DFT results

Within DFT (PBEsol), a foreign Ag atom on the (110) crystal face of cubic W (Im-3m) (unreconstructed, with the step along [1-11], on the vicinal (5 4 -1) surface with terraces 11.6 Å wide, one Ag per 8.2 Å of step, with Ag as an adatom on the terrace) is found to have a z − z(unrelaxed terrace) of 2.09 Å and a d_min(Ag-W) of 2.72 Å.